| formula | symmetry | system | method | remark | result |
|---|---|---|---|---|---|
| ordered Ta₀.₅Nb₀.₅P | C2 | neutral Nb vacancy (site 2 of 2), 36-atom cell, from the pure elements | r²SCAN | doubtful | E_f 4.70 eV |
| Sc₄Ru₂GaSn | R3̄m | neutral Sc vacancy (next to 1 Ga, 4 Ru, 6 Sc and 3 Sn), 32-atom cell, from the pure elements | HSE06 | doubtful: it includes the strain energy of another functional's geometry | E_f 1.72 eV |
| RhNi₃ | P6₃/mmc | - | PBEsol | - | volume 11.3 Å^3/atom |
| La5CoAu2 | Pbam | (010) surface, 6.2 Å film | r²SCAN | - | average nearest-neighbor distance 2.856 Å; slab thickness d between the centres of the outermost atoms 4.941 Å; min. internuclear distance 2.683 Å |